Simulation summary

With HSE06, we obtain for Pd2As (Cmc21) (r2SCAN structure, axes a < c < b) a ballistic-limit conductance per cross-sectional area, current crossing the (111) plane of 0.271 ×10¹⁵ S/m².
With RPBE, we obtain for ZrIr (Cmcm) (remark: not checked against measurements) a ballistic-limit conductance per cross-sectional area, current crossing the (111) plane of 0.542 ×10¹⁵ S/m² and an orientation-averaged ballistic conductance per unit area of 0.432 ×10¹⁵ S/m².
Calculations on α-LiBi with PBEsol (remark: not checked against measurements) yield a ballistic-limit conductance per cross-sectional area, current crossing the (001) plane of 0.479 ×10¹⁵ S/m², a ballistic-limit conductance per cross-sectional area, current crossing the (100) plane of 0.775 ×10¹⁵ S/m², a ballistic-limit conductance per cross-sectional area, current crossing the (110) plane of 0.877 ×10¹⁵ S/m², a ballistic-limit conductance per cross-sectional area, current crossing the (101) plane of 0.735 ×10¹⁵ S/m², a ballistic-limit conductance per cross-sectional area, current crossing the (111) plane of 0.851 ×10¹⁵ S/m² and an orientation-averaged ballistic conductance per unit area of 0.768 ×10¹⁵ S/m².
Calculations on CuBe₂ (Fd-3m) (r2SCAN-relaxed structure) with LAK yield a ballistic-limit conductance per cross-sectional area, current crossing the (001) plane of 0.569 ×10¹⁵ S/m², a ballistic-limit conductance per cross-sectional area, current crossing the (110) plane of 0.557 ×10¹⁵ S/m² and a ballistic-limit conductance per cross-sectional area, current crossing the (111) plane of 0.549 ×10¹⁵ S/m².
With PBEsol, we obtain for Sr₃Tl₅ (Cmcm) (DFT-r2SCAN optimised structure, b_0 < a_0 < c_0) a ballistic-limit conductance per cross-sectional area, current crossing the (111) plane of 0.260 ×10¹⁵ S/m².
With LAK, we obtain for Ni2B (I4/mcm) (r2SCAN structure) a ballistic-limit conductance per cross-sectional area, current crossing the (001) plane of 1.10 ×10¹⁵ S/m², a ballistic-limit conductance per cross-sectional area, current crossing the (100) plane of 0.813 ×10¹⁵ S/m², a ballistic-limit conductance per cross-sectional area, current crossing the (110) plane of 0.876 ×10¹⁵ S/m², a ballistic-limit conductance per cross-sectional area, current crossing the (101) plane of 1.04 ×10¹⁵ S/m² and a ballistic-limit conductance per cross-sectional area, current crossing the (111) plane of 1.02 ×10¹⁵ S/m².
With HSE06, we obtain for SrPtIn4 (Cmcm) (r2SCAN structure, axes a < c < b) a ballistic-limit conductance per cross-sectional area, current crossing the (111) plane of 0.466 ×10¹⁵ S/m².
With HSE06, we obtain for AgCd (Pm-3m) (remark: not checked against measurements; the lattice has imaginary phonons at 295 K in one or more functionals) a ballistic-limit conductance per cross-sectional area, current crossing the (001) plane of 0.818 ×10¹⁵ S/m², a ballistic-limit conductance per cross-sectional area, current crossing the (110) plane of 0.797 ×10¹⁵ S/m², a ballistic-limit conductance per cross-sectional area, current crossing the (111) plane of 0.847 ×10¹⁵ S/m² and an orientation-averaged ballistic conductance per unit area of 0.818 ×10¹⁵ S/m².
With PBEsol, we obtain for MgAlSi (Pnma) (DFT-r2SCAN optimised structure, b_0 < a_0 < c_0) a ballistic-limit conductance per cross-sectional area, current crossing the (111) plane of 0.592 ×10¹⁵ S/m².
With r2SCAN, we obtain for CaZn₅ (P6/mmm) (remark: not checked against measurements) a ballistic-limit conductance per cross-sectional area, current crossing the (0001) plane of 0.571 ×10¹⁵ S/m², a ballistic-limit conductance per cross-sectional area, current crossing the (10-10) plane of 0.560 ×10¹⁵ S/m², a ballistic-limit conductance per cross-sectional area, current crossing the (11-20) plane of 0.589 ×10¹⁵ S/m², a ballistic-limit conductance per cross-sectional area, current crossing the (10-11) plane of 0.655 ×10¹⁵ S/m² and an orientation-averaged ballistic conductance per unit area of 0.625 ×10¹⁵ S/m².
With r2SCAN, we obtain for Ti₃B₄ (Immm) (remark: not checked against measurements) a ballistic-limit conductance per cross-sectional area, current crossing the (111) plane of 0.611 ×10¹⁵ S/m² and an orientation-averaged ballistic conductance per unit area of 0.536 ×10¹⁵ S/m².
Calculations on LaPdPb (P-62m) (r2SCAN-relaxed structure) with LAK yield a ballistic-limit conductance per cross-sectional area, current crossing the (0001) plane of 0.235 ×10¹⁵ S/m², a ballistic-limit conductance per cross-sectional area, current crossing the (10-10) plane of 0.130 ×10¹⁵ S/m², a ballistic-limit conductance per cross-sectional area, current crossing the (11-20) plane of 0.131 ×10¹⁵ S/m² and a ballistic-limit conductance per cross-sectional area, current crossing the (10-11) plane of 0.224 ×10¹⁵ S/m².
With r2SCAN + SOC, we obtain for Zr₄Al₃ (P6/mmm) (r2SCAN-relaxed structure) a ballistic-limit conductance per cross-sectional area, current crossing the (0001) plane of 0.493 ×10¹⁵ S/m², a ballistic-limit conductance per cross-sectional area, current crossing the (10-10) plane of 0.338 ×10¹⁵ S/m², a ballistic-limit conductance per cross-sectional area, current crossing the (11-20) plane of 0.335 ×10¹⁵ S/m² and a ballistic-limit conductance per cross-sectional area, current crossing the (10-11) plane of 0.475 ×10¹⁵ S/m².
With TASK, we obtain for Pd2Be (I4/mmm) (remark: not checked against measurements) a ballistic-limit conductance per cross-sectional area, current crossing the (001) plane of 0.768 ×10¹⁵ S/m², a ballistic-limit conductance per cross-sectional area, current crossing the (100) plane of 0.843 ×10¹⁵ S/m², a ballistic-limit conductance per cross-sectional area, current crossing the (110) plane of 0.829 ×10¹⁵ S/m², a ballistic-limit conductance per cross-sectional area, current crossing the (101) plane of 0.820 ×10¹⁵ S/m², a ballistic-limit conductance per cross-sectional area, current crossing the (111) plane of 0.835 ×10¹⁵ S/m² and an orientation-averaged ballistic conductance per unit area of 0.820 ×10¹⁵ S/m².
With r2SCAN + SOC, we obtain for Rh7B3 (P63mc) (r2SCAN structure) a ballistic-limit conductance per cross-sectional area, current crossing the (0001) plane of 0.408 ×10¹⁵ S/m², a ballistic-limit conductance per cross-sectional area, current crossing the (10-10) plane of 0.488 ×10¹⁵ S/m², a ballistic-limit conductance per cross-sectional area, current crossing the (11-20) plane of 0.487 ×10¹⁵ S/m² and a ballistic-limit conductance per cross-sectional area, current crossing the (10-11) plane of 0.463 ×10¹⁵ S/m².
Calculations on D03 Cu₃Al with HSE06 (remark: not checked against measurements; the lattice has imaginary phonons at 295 K in one or more functionals) yield a ballistic-limit conductance per cross-sectional area, current crossing the (001) plane of 1.04 ×10¹⁵ S/m², a ballistic-limit conductance per cross-sectional area, current crossing the (110) plane of 1.03 ×10¹⁵ S/m², a ballistic-limit conductance per cross-sectional area, current crossing the (111) plane of 1.09 ×10¹⁵ S/m² and an orientation-averaged ballistic conductance per unit area of 1.05 ×10¹⁵ S/m².
Calculations on CaPd₂Al₃ (P6/mmm) (r2SCAN-relaxed structure) with LAK yield a ballistic-limit conductance per cross-sectional area, current crossing the (0001) plane of 0.473 ×10¹⁵ S/m², a ballistic-limit conductance per cross-sectional area, current crossing the (10-10) plane of 0.351 ×10¹⁵ S/m², a ballistic-limit conductance per cross-sectional area, current crossing the (11-20) plane of 0.345 ×10¹⁵ S/m² and a ballistic-limit conductance per cross-sectional area, current crossing the (10-11) plane of 0.478 ×10¹⁵ S/m².
With r2SCAN, we obtain for RuSb (Pnma) (remark: not checked against measurements) a ballistic-limit conductance per cross-sectional area, current crossing the (111) plane of 0.664 ×10¹⁵ S/m² and an orientation-averaged ballistic conductance per unit area of 0.610 ×10¹⁵ S/m².
With PBEsol, we obtain for NiRhP (P-62m) (r2SCAN-relaxed structure) a ballistic-limit conductance per cross-sectional area, current crossing the (0001) plane of 0.422 ×10¹⁵ S/m², a ballistic-limit conductance per cross-sectional area, current crossing the (10-10) plane of 0.424 ×10¹⁵ S/m², a ballistic-limit conductance per cross-sectional area, current crossing the (11-20) plane of 0.427 ×10¹⁵ S/m² and a ballistic-limit conductance per cross-sectional area, current crossing the (10-11) plane of 0.424 ×10¹⁵ S/m².
With HSE06, we obtain for IrIn₂ (Fddd) (relaxed using the r2SCAN functional, a the shortest axis and c the longest) a ballistic-limit conductance per cross-sectional area, current crossing the (001) plane of 0.494 ×10¹⁵ S/m², a ballistic-limit conductance per cross-sectional area, current crossing the (100) plane of 0.590 ×10¹⁵ S/m², a ballistic-limit conductance per cross-sectional area, current crossing the (010) plane of 0.473 ×10¹⁵ S/m², a ballistic-limit conductance per cross-sectional area, current crossing the (110) plane of 0.552 ×10¹⁵ S/m², a ballistic-limit conductance per cross-sectional area, current crossing the (101) plane of 0.582 ×10¹⁵ S/m² and a ballistic-limit conductance per cross-sectional area, current crossing the (011) plane of 0.479 ×10¹⁵ S/m².
With LAK, we obtain for LaOs₂Si₂ (I4/mmm) (r2SCAN-relaxed structure) a ballistic-limit conductance per cross-sectional area, current crossing the (001) plane of 0.622 ×10¹⁵ S/m², a ballistic-limit conductance per cross-sectional area, current crossing the (100) plane of 0.384 ×10¹⁵ S/m², a ballistic-limit conductance per cross-sectional area, current crossing the (110) plane of 0.386 ×10¹⁵ S/m², a ballistic-limit conductance per cross-sectional area, current crossing the (101) plane of 0.432 ×10¹⁵ S/m² and a ballistic-limit conductance per cross-sectional area, current crossing the (111) plane of 0.393 ×10¹⁵ S/m².
With LAK, we obtain for Zr₃Al₂ (P4₂/mnm) (r2SCAN-relaxed structure) a ballistic-limit conductance per cross-sectional area, current crossing the (001) plane of 0.560 ×10¹⁵ S/m², a ballistic-limit conductance per cross-sectional area, current crossing the (100) plane of 0.360 ×10¹⁵ S/m², a ballistic-limit conductance per cross-sectional area, current crossing the (110) plane of 0.344 ×10¹⁵ S/m², a ballistic-limit conductance per cross-sectional area, current crossing the (101) plane of 0.502 ×10¹⁵ S/m² and a ballistic-limit conductance per cross-sectional area, current crossing the (111) plane of 0.463 ×10¹⁵ S/m².
Calculations on Sr₂PbGe₂ (Cmmm) (DFT-r2SCAN optimised structure, a_0 < c_0 < b_0) with LAK yield a ballistic-limit conductance per cross-sectional area, current crossing the (001) plane of 0.306 ×10¹⁵ S/m², a ballistic-limit conductance per cross-sectional area, current crossing the (100) plane of 0.311 ×10¹⁵ S/m², a ballistic-limit conductance per cross-sectional area, current crossing the (010) plane of 0.230 ×10¹⁵ S/m², a ballistic-limit conductance per cross-sectional area, current crossing the (110) plane of 0.318 ×10¹⁵ S/m², a ballistic-limit conductance per cross-sectional area, current crossing the (101) plane of 0.358 ×10¹⁵ S/m² and a ballistic-limit conductance per cross-sectional area, current crossing the (011) plane of 0.315 ×10¹⁵ S/m².
Calculations on YNiB₄ (I4/mmm) (r2SCAN-relaxed structure) with r2SCAN yield a ballistic-limit conductance per cross-sectional area, current crossing the (001) plane of 0.330 ×10¹⁵ S/m², a ballistic-limit conductance per cross-sectional area, current crossing the (100) plane of 0.326 ×10¹⁵ S/m², a ballistic-limit conductance per cross-sectional area, current crossing the (110) plane of 0.320 ×10¹⁵ S/m², a ballistic-limit conductance per cross-sectional area, current crossing the (101) plane of 0.341 ×10¹⁵ S/m² and a ballistic-limit conductance per cross-sectional area, current crossing the (111) plane of 0.333 ×10¹⁵ S/m².
With HSE06, we obtain for NiGe₂ (Cmce) (structure relaxed with r2SCAN, axes chosen so that a > b > c) a ballistic-limit conductance per cross-sectional area, current crossing the (111) plane of 0.670 ×10¹⁵ S/m².
Calculations on CaPdPb (Pnma) (DFT-r2SCAN optimised structure, b_0 < a_0 < c_0) with PBEsol yield a ballistic-limit conductance per cross-sectional area, current crossing the (001) plane of 0.403 ×10¹⁵ S/m², a ballistic-limit conductance per cross-sectional area, current crossing the (100) plane of 0.339 ×10¹⁵ S/m², a ballistic-limit conductance per cross-sectional area, current crossing the (010) plane of 0.384 ×10¹⁵ S/m², a ballistic-limit conductance per cross-sectional area, current crossing the (110) plane of 0.375 ×10¹⁵ S/m², a ballistic-limit conductance per cross-sectional area, current crossing the (101) plane of 0.393 ×10¹⁵ S/m² and a ballistic-limit conductance per cross-sectional area, current crossing the (011) plane of 0.404 ×10¹⁵ S/m².
With HSE06, we obtain for MnP-type RhSi (remark: not checked against measurements) a ballistic-limit conductance per cross-sectional area, current crossing the (001) plane of 0.232 ×10¹⁵ S/m², a ballistic-limit conductance per cross-sectional area, current crossing the (100) plane of 0.103 ×10¹⁵ S/m², a ballistic-limit conductance per cross-sectional area, current crossing the (010) plane of 0.312 ×10¹⁵ S/m², a ballistic-limit conductance per cross-sectional area, current crossing the (110) plane of 0.276 ×10¹⁵ S/m², a ballistic-limit conductance per cross-sectional area, current crossing the (101) plane of 0.169 ×10¹⁵ S/m² and a ballistic-limit conductance per cross-sectional area, current crossing the (011) plane of 0.300 ×10¹⁵ S/m².
Calculations on LiIrIn₂ (Fm-3m) with PBEsol (remark: not checked against measurements) yield a ballistic-limit conductance per cross-sectional area, current crossing the (001) plane of 0.790 ×10¹⁵ S/m², a ballistic-limit conductance per cross-sectional area, current crossing the (110) plane of 0.767 ×10¹⁵ S/m², a ballistic-limit conductance per cross-sectional area, current crossing the (111) plane of 0.778 ×10¹⁵ S/m² and an orientation-averaged ballistic conductance per unit area of 0.778 ×10¹⁵ S/m².
With r2SCAN + SOC, we obtain for Y₂Ni₂Sn (Immm) (relaxed using the r2SCAN functional, a the shortest axis and c the longest) a ballistic-limit conductance per cross-sectional area, current crossing the (001) plane of 0.486 ×10¹⁵ S/m², a ballistic-limit conductance per cross-sectional area, current crossing the (100) plane of 0.502 ×10¹⁵ S/m², a ballistic-limit conductance per cross-sectional area, current crossing the (010) plane of 0.394 ×10¹⁵ S/m², a ballistic-limit conductance per cross-sectional area, current crossing the (110) plane of 0.472 ×10¹⁵ S/m², a ballistic-limit conductance per cross-sectional area, current crossing the (101) plane of 0.507 ×10¹⁵ S/m² and a ballistic-limit conductance per cross-sectional area, current crossing the (011) plane of 0.426 ×10¹⁵ S/m².
Calculations on La2Ni3 (Cmce) (r2SCAN structure, axes a < c < b) with LAK yield a ballistic-limit conductance per cross-sectional area, current crossing the (111) plane of 0.459 ×10¹⁵ S/m².
Calculations on CaMgPd (Pnma) (DFT-r2SCAN optimised structure, b_0 < a_0 < c_0) with r2SCAN + SOC yield a ballistic-limit conductance per cross-sectional area, current crossing the (001) plane of 0.409 ×10¹⁵ S/m², a ballistic-limit conductance per cross-sectional area, current crossing the (100) plane of 0.429 ×10¹⁵ S/m², a ballistic-limit conductance per cross-sectional area, current crossing the (010) plane of 0.449 ×10¹⁵ S/m², a ballistic-limit conductance per cross-sectional area, current crossing the (110) plane of 0.482 ×10¹⁵ S/m², a ballistic-limit conductance per cross-sectional area, current crossing the (101) plane of 0.422 ×10¹⁵ S/m² and a ballistic-limit conductance per cross-sectional area, current crossing the (011) plane of 0.461 ×10¹⁵ S/m².
With r2SCAN + SOC, we obtain for half-Heusler MgCuBi (F-43m) (r2SCAN-relaxed structure) a ballistic-limit conductance per cross-sectional area, current crossing the (001) plane of 0.166 ×10¹⁵ S/m², a ballistic-limit conductance per cross-sectional area, current crossing the (110) plane of 0.187 ×10¹⁵ S/m² and a ballistic-limit conductance per cross-sectional area, current crossing the (111) plane of 0.200 ×10¹⁵ S/m².